First-principles data

Calculations on hexagonal NaZnAs [No. 187] with r²SCAN+rVV10 yield a magnetic moment per atom of 0.00 μB/atom. With r²SCAN+D4, we obtain for triclinic P2S9 [No. 1] a V/N of 25.4 Å³ per atom. Calculations on monoclinic RbAuBr3Cl [No. 7] with r²SCAN+rVV10 yield an energy above the convex hull of competing phases of -5 meV per atom. Calculations on monoclinic CuNbS3 [No. 11] with r²SCAN+rVV10 yield a magnetic moment per atom of 0.00 μB/atom.